Al2 Ca1 Ir2 [P4/mbm, no. 127] was studied in r2SCAN meta-GGA, where its reflectance trough wavelength equals 400 nm and its minimum reflectance of the dip equals 44 %.

Sr2In7Ga [P-4m2] was studied in r2SCAN meta-GGA, where its reflectance trough wavelength equals 570 nm and its minimum reflectance of the dip equals 58 %.

Ag1 Al2 [P-3m1, no. 164] was studied in r2SCAN meta-GGA, where its reflectance trough wavelength equals 550 nm and its minimum reflectance of the dip equals 75 %.

Ir1 La5 Ru2 [I4/mcm, no. 140] was studied in r2SCAN meta-GGA, where its reflectance trough wavelength equals 390 nm and its minimum reflectance of the dip equals 55 %.

As1 Ba1 Fe1 O1 [P4/nmm, no. 129] was studied in r2SCAN meta-GGA, where its reflectance trough wavelength equals 530 nm and its minimum reflectance of the dip equals 20 %.

L21 Cu2MnAl was studied in r2SCAN meta-GGA, where its reflectance trough wavelength equals 480 nm and its minimum reflectance of the dip equals 25 %.

Mg3 Ni2 Si1 [Fd-3m, no. 227] was studied in r2SCAN meta-GGA, where its reflectance trough wavelength equals 460 nm and its minimum reflectance of the dip equals 57 %.

Within r2SCAN meta-GGA, Fe2CoGe [F-43m] is found to have a reflectance trough wavelength of 450 nm and a minimum reflectance of the dip of 48 %.

Ru6Al5As [Immm] was studied in r2SCAN meta-GGA, where its reflectance trough wavelength equals 650 nm and its minimum reflectance of the dip equals 24 %.

Within r2SCAN meta-GGA, Ca1 Cu2 Ga2 Sc1 [P-3m1, no. 164] is found to have a reflectance trough wavelength of 480 nm and a minimum reflectance of the dip of 43 %.

Within r²SCAN+rVV10, Bi5 Pd2 Sr4 [P2/m, no. 10] is found to have a reflectance trough wavelength of 600 nm and a minimum reflectance of the dip of 45 %.

Ir1 Sc1 Y1 [P-62m, no. 189] was studied in r2SCAN meta-GGA, where its reflectance trough wavelength equals 540 nm and its minimum reflectance of the dip equals 41 %.